1. originally adsorbate-free Si(111) in the (2×2) adatom/rest-atom reconstruction, with 10.4 H nm⁻² added by adsorption, removal of one surface atom as SiH3(g), periodic surface cell, 1.53 nm² in area: rev-vdW-DF2//r2SCAN+rVV10 (remark: not checked against measurements; a rebuilt layer, which a real surface needn't reach; an upper bound) energy cost of removal at the easiest site found, with any ligands abstracted from the surface 3.07 eV